Crystal, Case, Method, Remark, Result
a free-standing (010) film of 6 cation layers cut from polar orthorhombic (Pca21) Hf0.5Zr0.5O2, "polar axis c, Hf and Zr in alternate planes, with 1 HCl taken up on each face per 27 Å² cell", r2SCAN+rVV10, not checked against measurements, "cation sublattice layer spacing L1–L2 (L1 at the surface, both faces averaged) 2.321 angstrom; cation sublattice layer spacing L2–L3 (L1 at the surface, both faces averaged) 2.700 angstrom; cation sublattice layer spacing L3–L4 (L1 at the surface, both faces averaged) 2.334 angstrom"
free-standing (001) slab of nonpolar orthorhombic (Pbcn) HfO₂ with 2 cation layers, "indices defined for lattice constants 4.9, 5.7, 5.2 Å, nothing adsorbed", r2SCAN+rVV10, "not checked against measurements; the film left that phase as it relaxed, and what it became depends on the search", "cation sublattice layer spacing L1–L2 (L1 at the surface, both faces averaged) 2.731 angstrom"
unsupported (011) nanosheet comprising 8 cationic layers of m-ZrO₂ (P21/c), "peroxide-type oxygen adsorption on both sides, 3 O per side per 38 Å² cell", r2SCAN+rVV10, not checked against measurements, "cation sublattice layer spacing L1–L2 (L1 at the surface, both faces averaged) 1.503 angstrom; cation sublattice layer spacing L2–L3 (L1 at the surface, both faces averaged) 2.138 angstrom; cation sublattice layer spacing L3–L4 (L1 at the surface, both faces averaged) 1.592 angstrom; cation sublattice layer spacing L4–L5 (L1 at the surface, both faces averaged) 2.135 angstrom"